Calculated properties

Q: What does BSE on r2SCAN give for La3AlO6 (space group Cmc21)?
A: The O K-edge linear dichroism is 0.80 Mb and the BSE core-exciton binding energy of the first O K-edge peak is 0.9 eV.

Task: estimate the r2SCAN+rVV10 result for Cd2GeSiAs4 (space group I-4).
Answer: compression modulus 67 GPa

Task: estimate the r2SCAN+rVV10 result for Ba3Sn4Bi (space group I4/mcm).
Answer: average volume per atom 35.4 Å³/atom

Task: estimate the r2SCAN+U result for a SrMg6MnO8(112) slab (space group P4/mmm).
Answer: surface energy per unit area 1.67 J/m²

Task: estimate the r2SCAN+D4 result for 1T-TiSe2 (space group P-3m1).
Answer: shear modulus G 23 GPa and elastic modulus 56 GPa

Task: estimate the HSE result for Ca4SbAsO (space group I4mm).
Answer: calculated band gap 1.78 eV

Task: estimate the r²SCAN result for Re12Fe17 (space group I-43m).
Answer: largest local moment 3.41 Bohr magnetons, μ_0M_s 0.99 T, magnitude of the spin polarisation P at the Fermi energy 28 % and E(lowest non-FM order) − E(FM) -13 meV per magnetic atom

Q: What does r²SCAN give for Fe7Ge (space group Fm-3m)?
A: The largest local moment is 2.93 Bohr magnetons, the μ_0M_s is 2.26 T, the magnitude of the spin polarisation P at the Fermi energy is 42 % and the E(lowest non-FM order) − E(FM) is 136 meV per magnetic atom.

Task: estimate the r²SCAN result for Mg5Pd10Si16 (space group F-43m).
Answer: fraction of the positive contribution to thermal expansion canceled by modes with negative Grüneisen parameters at 300 K (r2SCAN) 0.00 % and mean linear thermal expansion coefficient at 300 K within the full quasi-harmonic approximation (r2SCAN) 10.5 ppm/°C

Task: estimate the r²SCAN result for Pm2SCl2 (space group R-3m).
Answer: reflectivity difference ΔR between polarisations at λ = 633 nm 8 points

Q: What does r2SCAN, Reuss's bound at 300 K give for Y2Zn15Ga2 (space group R-3m)?
A: The r2SCAN-calculated K_Reuss at 300 K is 85.5 GPa.

Task: estimate the r²SCAN result for stannite Cu2FeSnS4.
Answer: magnetic moment per atom 0.00 μB/atom

Q: What does r²SCAN give for an ordered Sr0.75Ca0.25O(201) slab (space group Cmmm)?
A: The valence band maximum below the vacuum level is 3.77 eV.

Task: estimate the r²SCAN result for Ta4InC2 (space group Cmcm).
Answer: shear modulus G 87 GPa and elastic modulus 230 GPa

Q: What does r2SCAN+rVV10 give for a Pr3GaTe2(131) slab (space group C2/m)?
A: The surface energy per unit area is 0.72 J/m².

Q: What does r2SCAN+rVV10 give for a Hf2ZrN4(302) slab (space group Pnma)?
A: The surface energy per unit area is 2.19 J/m².